{"formula": "gaseous PdBr2", "case": "name: palladium dibromide", "xc": "r²SCAN-D4//ωB97X-D3(BJ)", "remark": "not checked against measurements; this method's vertical and adiabatic electronic energies are in an impossible order, so at least one is poor", "vertical IE [eV]": 9.33, "AIE (cation rearranges) [eV]": 9.57}
{"formula": "gaseous AlMe2(iPr-amd)", "case": "name: (N,N'-diisopropylacetamidinato)dimethylaluminium", "xc": "ωB97M-V//ωB97X-D3(BJ)", "remark": "not checked against measurements", "vertical IE [eV]": 7.81, "IE_ad [eV]": 7.51}
{"formula": "gaseous WCl5(NMe3)", "case": "name: pentachloro(trimethylamine)tungsten", "xc": "ωB97M-V//ωB97X-D3(BJ)", "remark": "not checked against measurements; far from the other functionals", "vertical IE [eV]": 8.37, "IE_ad [eV]": 8.19, "vertical electron detachment energy of the anion [eV]": 3.62}
{"formula": "gaseous SeMe(NEt2)", "case": "name: (diethylamido)(methyl)selenium", "xc": "B2GP-PLYP-D3(BJ)//ωB97X-D3(BJ)", "remark": "not checked against measurements", "vertical IE [eV]": 8.14, "AEA (anion consists of loosely bound fragments) [eV]": 0.09, "vertical electron detachment energy of the weakly bound anionic fragment complex [eV]": 2.15}
{"formula": "gaseous La(OH)(OEt)2", "case": "name: diethoxo(hydroxo)lanthanum", "xc": "PBE0-D3(BJ)//ωB97X-D3(BJ)", "remark": "not checked against measurements", "vertical IE [eV]": 8.62, "IE_ad [eV]": 8.03, "vertical EA [eV]": 0.39, "AEA [eV]": 0.45, "vertical electron detachment energy of the anion [eV]": 0.60}
{"formula": "gaseous SbH2(OSiMe3)", "case": "name: dihydrido(trimethylsiloxo)antimony", "xc": "PBE0-D3(BJ)//ωB97X-D3(BJ)", "remark": "not checked against measurements", "vertical IE [eV]": 9.23, "adiabatic ionization potential (cation consists of loosely bound fragments) [eV]": 8.28, "AEA [eV]": 0.34, "vertical electron detachment energy of the anion [eV]": 2.08}
{"formula": "gaseous AsMe2(OtBu)", "case": "name: (tert-butoxy)dimethylarsine", "xc": "CCSD(T)//ωB97X-D3(BJ)", "remark": "not checked against measurements", "vertical IE [eV]": 8.59, "IE_ad [eV]": 8.00}
{"formula": "gaseous Mg(iPr)2", "case": "name: diisopropylmagnesium", "xc": "ωB97M-V//ωB97X-D3(BJ)", "remark": "not checked against measurements", "vertical IE [eV]": 7.59, "IE_ad [eV]": 7.13, "AEA [eV]": 0.17, "vertical electron detachment energy of the anion [eV]": 0.61}
{"formula": "gaseous Nb(NtBu)(OH)", "case": "name: (tert-butylimido)(hydroxo)niobium", "xc": "CCSD(T)//ωB97X-D3(BJ)", "remark": "not checked against measurements; a ground state's spin is unsure", "vertical IE [eV]": 6.46, "IE_ad [eV]": 6.22, "AEA [eV]": 0.90, "vertical electron detachment energy of the anion [eV]": 1.11}
{"formula": "gaseous CrCp(CO)2(NO)", "case": "name: dicarbonyl(cyclopentadienyl)(nitrosyl)chromium", "xc": "PBE0-D3(BJ)//ωB97X-D3(BJ)", "remark": "not checked against measurements; the double hybrid and the other functionals disagree", "vertical IE [eV]": 7.57, "IE_ad [eV]": 7.30, "AEA [eV]": 0.79}